Calculated properties

Pb3Be2S5 (#139) was studied in HISS+SOC, where its calculated smallest valence-to-conduction band gap at the same k-point equals 0.731 eV.

Cs3AuGe4 (#59) (ε_[010] = -1%, uniaxial) was studied in r2SCAN meta-GGA (remark: doubtful), where its hole effective mass (harmonic mean over directions) equals 0.463 m_0.

Within vdW-DF, TiMo (#12) is found to have a volume of 16.6 Å3/atom.

AlAg3 (#221) was studied in r2SCAN meta-GGA, where its volume equals 16.7 Å3/atom.

Within SOGGA, Ca2TiSnPN3 (#6) ((001) plane strained biaxially by -2.4%) is found to have a calculated band gap of 0.00 eV.

Within PET-OMat-S (machine-learned potential), Pd3Al (Cmmm) is found to have a volume of 14.9 Å3/atom.

Within HSE03, θ-TaN (P-6m2) (-3.6% biaxial strain in the (10-10) plane) (remark: doubtful) is found to have a calculated band gap of 0.27 eV. As measured, unstrained TaN (ε, hexagonal B35) has a band gap of 0 eV (a metal, no gap).

TaTiNb5Pd (Immm) (-1.2% uniaxial strain along [100]) was studied in BEEF-vdW, where its calculated band gap equals 0.00 eV.

Within PET-OMat-S (machine-learned potential), CdCo3V4O12 (Im-3) is found to have a volume of 10.3 Å3/atom.

HfW2TaC4 (#12) was studied in r2SCAN meta-GGA, where its calculated band gap equals 0.00 eV.

Within DFT-LDA, Cu2CoO3 (#59) is found to have a mean density of states in a window of roughly ±0.4 eV centred on EF of 0.861 states/eV per atom, a spin polarisation near the Fermi level of -43.79 % and a maximum spin magnetic moment on a single atom of 2.328 μB.

HfTi2PdNi3P4 (#6) (2 GPa) was studied in r2SCAN meta-GGA, where its first-shell Ni bond distance (max.) equals 2.876 Å and its dilatation ΔV/V equals -1.147 %.

Within r2SCAN meta-GGA, HfZrPt2AlBi (#82) (ε_[001] = +2%, uniaxial) is found to have an average electron effective mass of 0.69 m_0.

Within HSE06 hybrid DFT, ScGaN2 (P3m1) (at 1.5 GPa) is found to have a calculated smallest valence-to-conduction band gap at the same k-point of 3.425 eV.

CrRh5 (P4/mmm) (-1.2% uniaxial strain along [100]) was studied in r2SCAN meta-GGA, where its mean density of states in a window of roughly ±0.2 eV centred on EF equals 1.081 states/eV per atom, its strain energy per atom equals 2.832 meV/atom and its stress along the uniaxial loading direction (positive for tension) equals -5.625 GPa.

Within r²SCAN+rVV10, Fe6CSi2 (#189) (spin-polarized, FM) is found to have a net magnetic moment μ of 1.41 Bohr magnetons per atom.

Within r2SCAN meta-GGA, GaB5P6 (#156) ((10-10) plane strained biaxially by -1.5%) is found to have a mean density of states in a window of roughly ±0.4 eV centred on EF of 0.068 states/eV per atom, a strain energy per atom of 7.035 meV/atom and a direction-averaged in-plane stress σip (positive for tension) of -5.998 GPa.

Within r2SCAN meta-GGA, RhCu (#221) is found to have a mean density of states in a window of roughly ±0.2 eV centred on EF of 0.770 states/eV per atom, a ⟨vF⟩ of 4.437 10⁵ m/s, a spin polarisation near the Fermi level of -63.20 % and a maximum spin magnetic moment on a single atom of 0.982 μB.

Be2Si2SbAs3 (C2) was studied in HSE06 hybrid DFT, where its calculated band gap equals 1.40 eV.

BaAuAg (#12) (uniaxially strained by -2.25% along [100], zero transverse strain) was studied in vdW-DF-C09, where its mean density of states in a window of roughly ±0.2 eV centred on EF equals 0.400 states/eV per atom.

Within DFT-LDA, CePtSi (#194) (at the lattice parameters of CeNiSi) is found to have a calculated band gap of 0.00 eV. As measured, unstrained CePtSi (I41md) has a band gap of 0 eV (a metal, no gap).

Zr2PtNi3In2 (P-4m2) was studied in BLYP, where its volume equals 17.4 Å3/atom.

Within HSE06 hybrid DFT, Nb8Re (#139) (16 GPa) is found to have a calculated band gap of 0.00 eV.

Within DFT (PBEsol), GaBN2 (#156) is found to have an isotropic aggregate VS of 5.120 km s⁻¹ and a ΘD (elastic) of 828.8 K.